DFT results

r2SCAN+rVV10//rev-vdW-DF2 gives the dissociation of adsorbed CH3C(C)C into adsorbed CH2C(C)C and H on Ru(10-15) (remark: not checked against measurements) a reaction energy with each species adsorbed separately of -0.25 eV.
r2SCAN+rVV10//rev-vdW-DF2 predicts that the dissociation of adsorbed AlH2Br into adsorbed AlHBr and H on Mo(110) (remark: this method puts whole depositions too far uphill; a bond is so stretched that an adsorbate may be little more than its pieces) has a reaction energy with each species adsorbed separately of -0.24 eV.
r2SCAN+rVV10//rev-vdW-DF2 gives CH2NH2(a) → CH2(a) + NH2(a) at the Al-terminated Al3Ti(110) surface (remark: not checked against measurements) a reaction energy with each species adsorbed separately of -0.85 eV.
RPBE//rev-vdW-DF2 predicts that the elementary step SiH2I2* + * → SiH2I* + I* on NbSi2(10-12) with Si termination (remark: not checked against measurements; an adsorbate has partly split; a bond is so stretched that an adsorbate may be little more than its pieces) has a reaction energy with each species adsorbed separately of -0.81 eV.
ωB97M-V//r2SCAN+rVV10 predicts that the reaction [C4H7O2]* + MoO2Cl2 → Cl* + [C4H7O2]MoO2Cl at a full inhibitor layer of butanoic acid (bound by nPrCOOH + OH* → C4H7O2* + H2O; 3.4 per nm²), less one molecule per cell, on amorphous SiO2 with 4.1 OH per nm² (1.45 nm² cell) (remark: not checked against measurements; one patch of a glass that a learned potential made; the separated products may be too high; the slab has a lower form) has a reaction energy between isolated reactants and isolated products of 0.78 eV.
optB88-vdW//rev-vdW-DF2 gives the reaction Ti(CH3CH(CH3)O)3(NH)* → Ti(CH3CH(CH3)O)3* + NH* on N/Ti-terminated TiN(100) (remark: this method puts whole depositions too far uphill) a reaction energy with each species adsorbed separately of 1.87 eV.
optB88-vdW//rev-vdW-DF2 gives the reaction Ni(acac)2* → Ni(acac)* + acac* on Ni/Si-terminated NiSi(111) (acac: acetylacetonate) (remark: this method puts whole depositions too far uphill; an adsorbed state has a lower form, perhaps behind a barrier) a reaction energy with each species adsorbed separately of -2.44 eV.
r2SCAN+rVV10//rev-vdW-DF2 gives cyclo[CCCH2CHCCCH2CH]* → CCH2CHCCCH2CHC* on Ir(111) (remark: not checked against measurements) a reaction energy with each species adsorbed separately of -0.73 eV.
r2SCAN+rVV10//rev-vdW-DF2 gives CoH(PF3)2* → CoH(PF3)* + PF3* on Co(0001) (remark: this method puts whole depositions too far uphill; a ligand is bound by another atom than usual) a reaction energy with each species adsorbed separately of -0.54 eV.
rev-vdW-DF2 gives the reaction Ti(N(CH3)2)2* → Ti(CH3NCH2)(N(CH3)2)* + H* on Si-terminated C49-TiSi2(021) (axes a < c < b) (remark: this method puts whole depositions too far uphill) a reaction energy with each species adsorbed separately of -0.03 eV.
RPBE//rev-vdW-DF2 gives the elementary step C2H5* + * → CH3CH* + H* on Mo3Si(110) with Si termination (remark: not checked against measurements) a reaction energy with each species adsorbed separately of 0.85 eV.
optB88-vdW//rev-vdW-DF2 predicts that scission of surface-bound COH into surface-bound OH and a carbon adatom on W(110) (remark: not checked against measurements) has a reaction energy with each species adsorbed separately of -1.24 eV.
HSE06-D3(BJ)//r2SCAN+rVV10 predicts that the reaction RuCpEt(CO)2 → Ru(C5H5)Et(CO)* + CO (RuCpEt(CO)2 = dicarbonyl(cyclopentadienyl)(ethyl)ruthenium) on amorphous Al2O3 with 7.2 OH/nm² (1.11 nm² periodic slab model) (remark: not checked against measurements; one patch of a glass that a learned potential made; the slab has a lower form) has a ΔE_r for forming the adsorbed products from the non-interacting reactants of 0.39 eV, a reaction energy between isolated reactants and isolated products of 0.72 eV, a reaction energy including product desorption, relative to the separated reactants, with the surface annealed of 0.60 eV and a byproduct desorption energy, E_des of 0.33 eV.
rev-vdW-DF2 predicts that the dissociation of adsorbed SiCl into adsorbed Cl and Si on Cu(111) (remark: not checked against measurements) has a reaction energy with each species adsorbed separately of 0.25 eV.
HSE06-D3(BJ)//r2SCAN+rVV10 predicts that the reaction N-H* + HfCl4 → N-HfCl3* + HCl at a full inhibitor layer of 1,2,4-triazole (bound by triazole + NH2* → C2H2N3* + NH3; 3.4 per nm²), less one molecule per cell, on amorphous Si3N4 surface with 4.3 NH2 nm⁻² and 4.3 NH nm⁻² (1.16 nm² periodic slab model) (remark: not checked against measurements; its edge-sharing tetrahedra may be unusually reactive; one patch of a glass that a learned potential made; the slab has a lower form) has a ΔE_r for forming the adsorbed products from the non-interacting reactants of 0.06 eV and a reaction energy between isolated reactants and isolated products of 0.33 eV.
rev-vdW-DF2 predicts that CH3CH2OH* + F* → CH3CH2O* + HF* on Rh(111) (remark: not checked against measurements) has a reaction energy with each species adsorbed separately of -0.03 eV.